We ran r2SCAN on the monoclinic β polymorph of Ga₂O₃ (C2/m) with O-site S doping (site fraction 5.56%, dopant density 3.2×10²¹/cm³) (periodic array of neutral dopants, site beside 3 Ga (1 of them tetrahedral), at the undoped r2SCAN lattice, no spin-orbit coupling) (remark: not checked against measurements; the valence band edge is ill-defined) and found that its calculated mean energy of the S p level in the gap (above the valence band edge) is 0.43 eV, its calculated bottom of the S p level in the gap (above the valence band edge) is 0.06 eV, its calculated top of the S p level in the gap (above the valence band edge) is 0.69 eV, its filling of the S p level in the gap is 100 % and its share on S of the S p level in the gap is 33 %.